| crystal | case | functional | lattice constant a [Å] | lattice constant c [Å] | density [g/cm³] | mean distance to the nearest neighbour [Å] | shortest distance from O to its first shell of neighbours [Å] | longest distance from O to its first shell of neighbours [Å] | lab value |
|---|---|---|---|---|---|---|---|---|---|
| scheelite-type KTcO4 | +0.8% equibiaxial strain in (001) | PBEsol | 5.699 | 12.51 | 3.287 | 1.890 | 1.713 | 1.713 | unstrained KTcO4 (scheelite, I41/a): a = 5.654 Å (X-ray diffraction) |